{"compound": "KNiAsCl6", "space_group": "P312", "method": "r²SCAN+U+rVV10", "magnetisation [T]": 0.098}
{"compound": "Co4Y3Si4", "space_group": "Immm", "method": "r2SCAN meta-GGA", "magnetisation [T]": 0.098, "spin polarisation at Fermi level [%]": -3}
{"compound": "MgCaBa2", "space_group": "Imm2", "method": "r2SCAN meta-GGA", "magnetisation [T]": 0.034, "spin polarisation at Fermi level [%]": 17}
{"compound": "PtLiF6", "space_group": "P-31c", "method": "r2SCAN meta-GGA", "magnetisation [T]": 0.12, "spin polarisation at Fermi level [%]": -100}
{"compound": "PtFe4W", "space_group": "F-43m", "method": "r2SCAN meta-GGA", "magnetisation [T]": 1.33, "spin polarisation at Fermi level [%]": -24}
{"compound": "Ni5Rh2Pd2", "space_group": "P-1", "method": "r2SCAN meta-GGA", "magnetisation [T]": 0.71, "spin polarisation at Fermi level [%]": -66}
{"compound": "Co8MgY3", "space_group": "R3m", "method": "r2SCAN meta-GGA", "magnetisation [T]": 0.64, "spin polarisation at Fermi level [%]": -52}
{"compound": "Fe3O4", "space_group": "P21", "method": "r²SCAN+U", "magnetisation [T]": 0.77, "lab value": "Fe3O4 (magnetite, Fd-3m): saturation magnetisation = 0.6 T (saturation)"}
{"compound": "Na3Cd3RuO8", "space_group": "R-3m", "method": "r2SCAN meta-GGA", "magnetisation [T]": 0.058, "spin polarisation at Fermi level [%]": 100}
{"compound": "SrNi2Cu", "space_group": "R-3m", "method": "r2SCAN meta-GGA", "magnetisation [T]": 0.046, "spin polarisation at Fermi level [%]": -37}
{"compound": "PdMoV", "space_group": "P4/nmm", "method": "r2SCAN meta-GGA", "magnetisation [T]": 0.067, "spin polarisation at Fermi level [%]": 37}
{"compound": "KAmN4H8", "space_group": "C2/c", "method": "r2SCAN meta-GGA", "magnetisation [T]": 0.43}